{"formula": "polar orthorhombic (Pca21) Hf0.5Zr0.5O2 with Gd on 6.25% of the cation sites and compensating vacancies on 1.56% of the O sites", "case": "(001) film at -3% biaxial strain, one quasi-random Hf15Zr15Gd2O63 cell", "xc": "r²SCAN+rVV10", "mean Bader charge of Gd [e]": 2.19, "mean Bader charge of Hf [e]": 2.72, "mean Bader charge of Zr [e]": 2.68, "mean Bader charge of O [e]": -1.35}